{"formula": "α-Al2O3", "case": "Tc_Al, charge +1, spin 3/2, about C3 symmetry, nucleus: O with 3 Al at 1.86 to 2.01 Å and 1 Tc at 1.96 Å, 1.96 Å from the atom with the most spin, mean of 3 alike", "xc": "PBEsol on HSE06 geometries", "¹⁷O isotropic hyperfine coupling constant [MHz]": -0.55, "¹⁷O anisotropic HFCC A_aniso (A∥ = A_iso + 2A_aniso) [MHz]": 3.37, "Voronoi spin population of the atom [electrons]": 0.135}
{"formula": "anation of [Rh(H2O)6]³⁺ by C2H3O2⁻ in aqueous medium to yield [Rh(C2H3O2)(H2O)5]²⁺ and H2O", "case": "ligand, in any protonation state: acetate", "xc": "ωB97M-V/SMD//B3LYP-D4 with 12 explicit outer waters plus a DLPNO-CCSD(T) correction found without them", "remark": "the same calculation in ωB97M-V/SMD missed its lab check; the method's mean absolute error on like measurements is 2.3 log units", "log10 of the association constant at 25 °C": 7.4}
{"formula": "alpha-quartz SiO2", "sg": "P3221", "case": "Ga on Si's site next to Ga on Si's site, charge -1, spin 1/2, about C1 symmetry, nucleus: O with 1 Si at 1.59 Å and 1 Ga at 1.78 Å, 2.84 Å from the atom with the most spin", "xc": "PBEsol on HSE06 geometries", "¹⁷O isotropic hyperfine coupling constant [MHz]": -3.69, "¹⁷O anisotropic HFCC A_aniso (A∥ = A_iso + 2A_aniso) [MHz]": -10.7, "oxygen-17 quadrupole coupling constant (QCC) [MHz]": -4.28, "Voronoi spin population of the atom [electrons]": 0.066}
{"formula": "GaN", "case": "nearest-neighbor Zn_Ga–Li_Ga pair, μ_tot(q = +1) = 2 μB, μ_tot(q = 0) = 1 μB", "xc": "DD-r2SCAN", "remark": "such values missed their lab check", "ΔE_rel at q = +1, initial geometry q = 0 [eV]": 0.88, "Huang–Rhys factor in charge state +1, starting from the geometry of charge state 0": 21, "energy of the effective phonon mode at charge +1, 1D configuration coordinate for the +1/0 transition [meV]": 39, "ΔE_rel at q = 0, initial geometry q = +1 [eV]": 1.04, "Huang–Rhys factor in charge state 0, starting from the geometry of charge state +1": 22, "energy of the effective phonon mode at charge 0, 1D configuration coordinate for the +1/0 transition [meV]": 43}
{"formula": "the reaction Ru(Me-amd)2(CO)2* → Ru(Me-amd)2(CO)* + CO* on Ru(10-15) precovered with 11.8 H per nm²", "case": "1.69 nm² cell, Me-amd: N,N'-dimethylacetamidinate", "xc": "r2SCAN+rVV10//rev-vdW-DF2", "remark": "the same calculation in rev-vdW-DF2 missed its lab check on clean surfaces' barriers; DFT didn't follow the whole path", "transition-state destabilization relative to the clean surface, both energies referenced to the gas (positive = less stable) [eV]": 1.37}
{"formula": "fluorinated monoclinic ZrO2(-111) surface at a F coverage of 18.0 nm⁻²", "case": "reaction Zr* + F* + CH3OH(g) → Zr(OCH3)* + HF(g) at a top Zr atom (originally bonded to 6 F; already out on the surface, 6.4 Å from its lattice site), surface: rebuilt, cell area: 1.33 nm²", "xc": "ωB97M-V//r2SCAN+rVV10", "remark": "not checked against measurements; includes a rearrangement of the surface; the surface has many rebuilt forms, and lower ones may exist; the surface is metastable, as it has a lower form", "ligand uptake energy (negative = exothermic) [eV]": 0.02}
{"formula": "reaction Rh(EtCp)(chd)* → Rh(cyclo[C(CHCH3)CHCHCHCH])(chd)* + H* on Rh(211) precovered with 7.9 O per nm²", "case": "1.78 nm² cell, chd: 1,3-cyclohexadiene", "xc": "optB88-vdW//rev-vdW-DF2", "remark": "the same calculation in rev-vdW-DF2 missed its lab check on clean surfaces' barriers; the layer rearranges into a higher form than its reference, and a lower one may exist; it binds differently on the clean surface", "transition-state destabilization relative to the clean surface, both energies referenced to the gas (positive = less stable) [eV]": 2.14}
{"formula": "ordered AlSb0.125As0.875", "sg": "F-43m", "case": "Si_i, alloy with ordered site occupancies", "xc": "DD-RSH-CAM", "remark": "a lower state may be missing; this method missed its lab check", "(2+/0) charge transition level above the VBM [eV]": 1.18, "(2+/0) charge transition level below the CBM [eV]": 0.61}
{"formula": "ordered Ga0.125Al0.875N", "sg": "Cm", "case": "vanadium dopant on an aluminum site, ordered-alloy cell, site 4b, N coordination number 4, mean interatomic distance to these N atoms 1.89 Å", "xc": "HSE06", "remark": "less sure for a partly filled d or f shell; the host's gap may be too narrow; this method missed its lab check", "(2+/+) charge transition level above the VBM [eV]": 1.27, "(2+/+) charge transition level below the CBM [eV]": 3.96, "(+/0) charge transition level above the VBM [eV]": 2.26, "(+/0) charge transition level below the CBM [eV]": 2.97, "(0/-) charge transition level above the VBM [eV]": 4.62, "(0/-) charge transition level below the CBM [eV]": 0.61}
{"formula": "Ti at the Σ11 (332) symmetric tilt boundary about [1-10] in fcc Al", "case": "areal solute density 0.89 atoms/nm²", "xc": "PBEsol", "remark": "the same calculation in r2SCAN missed its lab check", "strongest-binding-site segregation energy, relative to the most stable site in bulk Al (negative if bound) [eV]": -0.05}
{"formula": "breaking of the silicon-silicon bond in Si(SiH3)F2-SiH3 (a molecular model of silicon) by the HF2⁻ ion in water", "case": "extra explicit waters: 4, etchant: 1 M, mechanism: associative", "xc": "LC-ωPBE-D3(BJ)/SMD//B3LYP-D4", "remark": "this method missed its lab check", "Gibbs free energy barrier at 25 °C (largest rise from the reactants or any preceding minimum) [kJ/mol]": 72.0, "per-bond log10 TST rate (rate in s⁻¹) for 1 M etchant at T = 25 °C": 0.2}
{"formula": "Ge(110) with a single fluorine atom chemisorbed on each first-layer germanium atom", "case": "etch step (*Ge)(*GeF)GeF2 + HCl(g) → (*Ge)GeClF2 + *GeHF (HCl breaking the Ge-Ge chain bond; once the site has reacted with 1 F2), 1.36 nm² surface cell", "xc": "HSE06-D3(BJ)//r2SCAN+rVV10", "remark": "not checked against measurements", "reactant adsorption energy (negative if bound) [eV]": -0.33, "energy of reaction (infinitely separated reactants to product) [eV]": -0.21, "ΔE_rxn (separated reactants → product, best site found) [eV]": -0.29}
{"formula": "diamond cubic Si", "sg": "Fd-3m", "case": "Au on Si's site next to interstitial Mn, charge +1, spin 3/2, about C3v symmetry, nucleus: Si with 4 Si at 2.34 to 2.35 Å, 4.84 Å from the atom with the most spin, mean of 3 alike", "xc": "PBEsol on HSE06 geometries", "remark": "may be spin-contaminated; sensitive to the k-mesh", "Voronoi spin population of the atom [electrons]": 0.029}
{"formula": "AlN(10-10):OH,H (OH on each top Al, H on each top N)", "case": "recoil ejection of H from the surface, PKA: outermost H with 1 H–O bond to the surface, E_PKA = 6.419 eV, direction: outward normal, cell: 0.93 nm², temperature: 0 K, one trajectory", "xc": "r2SCAN molecular dynamics", "peak restoring force on H [eV/Å]": 5.68, "H height change z − z0 at the peak restoring force [Å]": 0.71, "ejection angle from the surface normal as the H clears the surface [degrees]": 61, "in-plane kinetic energy of H on leaving the surface [eV]": 0.54, "total kinetic energy of the slab atoms at the moment the H comes clear [eV]": 0.10, "max. displacement in the slab as the H gets clear [Å]": 0.35}
{"formula": "reaction iPr-amd* → CH3CH(CH3)NCCH3* + CH3CH(CH3)N* on Ni/Si-terminated NiSi(010) (axes b < a < c)", "case": "iPr-amd: N,N'-diisopropylacetamidinate", "xc": "rev-vdW-DF2", "remark": "not checked against measurements", "reaction energy with each species adsorbed separately [eV]": -0.78}
{"formula": "monoclinic HfO2", "sg": "P21/c", "case": "nearest-neighbor V_O–Al_Hf pair, O site in a shell of 4 Hf, mean radius 2.20 Å, charge states 0 and -1 with net moments of 1 μB and 0 μB respectively, the 0 state being metastable", "xc": "HSE06", "(0/-) charge transition level above the VBM [eV]": 4.15, "(0/-) charge transition level below the CBM [eV]": 1.57}